Simulation summary

crystal	space group	system	theory	remark	calculated E$_{g}$ [eV]
RbLiZnF6	P312	on the lattice of RbLiHgF6	hybrid DFT (HSE06)	doubtful: a missing or small moment may come from starting with too little spin, or none	0.00
MgSSe$_{2}$Zn$_{2}$	Cm, No. 8	-	hybrid DFT (HSE06)	-	2.95
NaPS$_{2}$	Cc, No. 9	-	B1WC	-	2.67
Na$_{2}$PbS$_{3}$SeTh	Pm, No. 6	-	hybrid DFT (HSE06)	-	2.39
HfSe$_{4}$Sn	P$\bar{3}$m1, No. 164	periodic 1/1 multilayer	HSE12	-	1.37
ZrHgSe2	R-3m	-	hybrid DFT (HSE06)	-	0.84
GaNbPd$_{6}$	P4/mmm, No. 123	-	BEEF-vdW	-	0.00
AlInSi$_{2}$Sr$_{2}$Zn$_{4}$	C2, No. 5	-	hybrid DFT (HSE06)	-	0.00
AsSiTe$_{2}$Zr$_{2}$	P$\bar{4}$m2, No. 115	biaxially strained by +0.75% in the (001) plane	r2SCAN+D3(BJ)	-	0.00
Ti3Sn2S5Se5	P3m1	-	HSE06+D3(BJ)	doubtful	0.42
CdO$_{6}$TeTi	P312, No. 149	-	DFT (r2SCAN)	-	2.63
Br$_{3}$ClH$_{3}$I$_{2}$Li$_{3}$	Cm, No. 8	-	DFT (r2SCAN)	-	4.37
Fe$_{4}$NbRu	F$\bar{4}$3m, No. 216	-	TM	-	0.00
CdTe$_{2}$Zn	P$\bar{4}$m2, No. 115	periodic 3/3 multilayer	hybrid DFT (HSE06)	-	1.77
ZrTiPt2Si2	P-4m2	-4.5% biaxial strain in the (001) plane	LMBJ	-	0.98
GeMg$_{2}$P$_{4}$Si	I$\bar{4}$, No. 82	-	mTASK	-	2.43
GaLaPtZn$_{2}$	I4mm, No. 107	-	hybrid DFT (HSE06)	-	0.00
Hg2Zn3STe4	R3m	on the lattice of Cd2Zn3STe4	HISS	-	0.80
BaN$_{8}$OSi$_{6}$	Imm2, No. 44	biaxially strained by -1.2% in the (001) plane	hybrid DFT (HSE06)	-	5.63
Bi$_{2}$O$_{5}$Zr	Cmc2$_{1}$, No. 36	-	hybrid DFT (HSE06)	-	3.69
AgH$_{6}$LiNaRh	P3m1, No. 156	-	hybrid DFT (HSE06)	-	2.94
Cs$_{3}$F$_{6}$Ga	P$\bar{1}$, No. 2	-	DD-r2SCANH	-	11.38
BSn	R3m, No. 160	-	HISS	-	0.00
AgBa$_{2}$CCo	P4/mmm, No. 123	P = 1.5 GPa	DFT (PBEsol)	-	0.00